First-principles data

When a neutral Ta vacancy in Sr3Ta2O7 [I4/mmm] (24-atom cell) is calculated with optPBE-vdW, the density of states within about 0.4 eV of the Fermi level is 0.399 states/eV per atom.
We ran DFT-r2SCAN on an Al dopant on a Pd site (Al_Pd) (site 1 of 4) in Pd20Te7 [R-3, #148] (1/20 substitution) and found that its density of states within about 0.4 eV of the Fermi level is 0.410 states/eV per atom.
We ran N12 on FeCoPtNi5 [P4/mmm, #123] and found that its density of states within about 0.4 eV of the Fermi level is 1.214 states/eV per atom, its spin polarisation near the Fermi level is -52.55 % and its largest spin moment on one atom is 2.714 μB.
When Ba2AuSe (100) [Pmmn, #59] (t_film = 9.1 Å) is calculated with SOGGA, the work function is 2.4 eV.
We ran DFT-HSE06 on double perovskite Ca2AlTaO6 (010) (t_film = 10.8 Å) and found that its mean distance to the nearest neighbour is 1.957 Å, its distance between the film's outermost nuclei is 10.16 Å and its shortest distance between two atoms is 1.756 Å.
When a neutral missing Ga atom (v_Ga) in CaGa2O4 [Fd-3m, #227] (28-atom simulation cell, with respect to the elemental phases) is calculated with DFT-PBEsol, the defect formation energy is 9.0 eV.
We ran PET-MAD-S 1.6 (machine-learned potential) on a neutral Au-on-Rh antisite defect (Au_Rh) in Sc3RhAu2 [P4/mmm, #123] (24-atom simulation cell, with respect to the elemental phases) and found that its defect formation energy is 0.6 eV.
When an isolated sheet of Cu2MoSe4 [P-42m, #111] (2-layer slab) is calculated with HSEsol, the electron affinity is 4.3 eV.
We ran DFT-HSE06 on a Si dopant on a P site (Si_P) (site 2 of 2) in InGa2PAs2 [P3m1, #156] (1/8 substitution) (remark: doubtful: it includes the strain energy of another functional's geometry) and found that its substitution energy is 1.8 eV.
We ran DFT (LDA) on a neutral missing Se atom (v_Se) (next to 1 As) in a sheet of AsSe2 (30-atom host supercell) (remark: doubtful) and found that its ionization energy is 5.3 eV.
When Mg6InBi5 [P-1, #2] is calculated with vdW-DF-cx, the density of states within about 0.4 eV of the Fermi level is 0.364 states/eV per atom.
We ran DFT-HSE06 on Ni2Ge3O8 [C2/m, #12] and found that its net moment is 0.3 μB/atom.
We ran r2SCAN+rVV10 on HfTiMnRh (110) [P4mm, #99] (t_film = 8.7 Å) (remark: doubtful) and found that its work function is 4.2 eV.
We ran DFT-HSE06 on F substituting for N in La7BiSb2N2 [I4/mmm] (10% F) and found that its density of states within about 0.4 eV of the Fermi level is 0.629 states/eV per atom.
We ran DFT-r2SCAN on Ta substituting for Nb in cubic perovskite BaNbO3 [Pm-3m] (1 in 7) and found that its density of states within about 0.4 eV of the Fermi level is 0.250 states/eV per atom.
When Ti5Ni3 (110) [P4/mmm, #123] (t_film = 4.2 Å) is calculated with SevenNet-0 (machine-learned potential), the surface energy is 1.6 J/m2.
When a neutral missing S atom (v_S) (site 2 of 2) in Zn4S3Te [P-4m2, #115] (32-atom simulation cell, with respect to the elemental phases) is calculated with DFT-r2SCAN (remark: doubtful: it includes the strain energy of another functional's geometry), the defect formation energy is 4.0 eV.
When a slab model of the (001) surface of LaRuSn (around 10 Å in thickness, indices relative to the ordered structure's axes, outermost La exchanged for Ce) is calculated with DFT-PBEsol, the mean distance to the nearest neighbour is 2.441 Å, the height between the outermost atoms is 7.963 Å and the distance from a replaced site to the nearest atom of the rest of the film is 2.212 Å.
We ran mBJ on Cd2TaNbO7 [Cm, #8] (remark: doubtful) and found that its hole mass (harmonic mean over directions) is 2.250 m_e.
When a neutral Cu interstitial (Cu_i) in In4GaAlN6 [R3, #146] (24-atom host supercell) is calculated with DFT-r2SCAN, the largest shift of a host atom is 0.224 Å.
When a (110) film of LuCd (about 13 Å thick, with Pd for the outermost Cd) is calculated with WC, the density of states within about 0.2 eV of the Fermi level is 0.695 states/eV per atom.
When a neutral Mg-on-Sn antisite (site 3 of 3) in MgLa2Pt3Sn4 [P-4m2] (30-atom cell, from the pure elements) is calculated with DFT-r2SCAN, the defect formation energy is 1.2 eV.
When BaSrRhGe (11-20) [R3m, #160] (t_film = 4.3 Å) is calculated with DFT-PBEsol (remark: doubtful), the density of states within about 0.2 eV of the Fermi level is 0.927 states/eV per atom.
When PtCu2 (11-20) [P-3m1, #164] (t_film = 5.3 Å) is calculated with r2SCAN+SOC, the work function is 4.7 eV.